First-principles data

## ordered Cd$_{0.5}$Hg$_{0.5}$S (Cm), Cd-site Mn, +0.8% equibiaxial strain parallel to (10-10), Mn doping level 25%
DFT (PBEsol) results
a: 6.998 Å
length of lattice vector b: 4.183 Å
lattice parameter c: 6.805 Å
mean dopant–neighbour distance over the 4 closest atoms: 2.401 Å
ΔV$_{atom}$/V$_{atom}$: -1.804 %

## ordered In$_{0.5}$Ga$_{0.5}$Te (P-6m2), In-site Pb, 1 out of 8
PBE+D3(BJ) results
a: 4.204 Å
lattice parameter c: 16.88 Å
mean dopant–neighbour distance over the 4 closest atoms: 2.971 Å
ΔV$_{atom}$/V$_{atom}$: 0.777 %